DFT results

With r2SCAN-D4//rev-vdW-DF2, we obtain for solid Dy(C9H19O4Si2)3(py) (C9H19O4Si2 has SMILES C[Si](C)(C)OC(=O)C=C([O-])O[Si](C)(C)C) (molecular crystal, space group C2/c, Z = 4 in the primitive cell) (remark: the same calculation in rev-vdW-DF2 missed its lab check on differences between like compounds; the crystal wasn't fully relaxed) a ΔE_sub (static, no vibrations) of 186.1 kJ mol⁻¹, a sublimation enthalpy at 298 K from the static energy with a −2RT correction of 181.2 kJ mol⁻¹ and a D4 dispersion correction to the static sublimation energy of 133.2 kJ mol⁻¹.
Calculations on solid Fe(C5H4Br)(C5H5) (C5H4Br has SMILES Brc1ccc[cH-]1) (molecular crystal, space group P21/c, Z = 8 in the primitive cell) with r2SCAN-D4//rev-vdW-DF2 (remark: the same calculation in rev-vdW-DF2 missed its lab check on differences between like compounds) yield a ΔE_sub (static, no vibrations) of 78.8 kJ mol⁻¹, a sublimation enthalpy at 298 K from the static energy with a −2RT correction of 73.8 kJ mol⁻¹ and a D4 dispersion correction to the static sublimation energy of 49.6 kJ mol⁻¹.
Calculations on solid C18H45B3N6 (SMILES CC(C)N(B1NB(N(C(C)C)C(C)C)NB(N(C(C)C)C(C)C)N1)C(C)C) (molecular crystal, space group Cc, Z = 2 per primitive cell) with PBE0-D4//rev-vdW-DF2 (remark: the same calculation in rev-vdW-DF2 missed its lab check on differences between like compounds) yield a ΔE_sub (static, no vibrations) of 113.5 kJ mol⁻¹, a solid-to-gas enthalpy change at 298 K of 111.2 kJ mol⁻¹ and a D4 dispersion correction to the static sublimation energy of 135.4 kJ mol⁻¹.
With r2SCAN-D4//rev-vdW-DF2, we obtain for solid Fe(C15H23Si2)2 (C15H23Si2 has SMILES C[Si](C)(C)c1cc([Si](C)(C)C)[c-]2ccccc12) (molecular crystal, space group P21/c, Z = 4 in the primitive cell) (remark: the same calculation in rev-vdW-DF2 missed its lab check on differences between like compounds) a ΔE_sub (static, no vibrations) of 133.5 kJ mol⁻¹, a sublimation enthalpy at 298 K from the static energy with a −2RT correction of 128.6 kJ mol⁻¹ and a D4 dispersion correction to the static sublimation energy of 102.2 kJ mol⁻¹.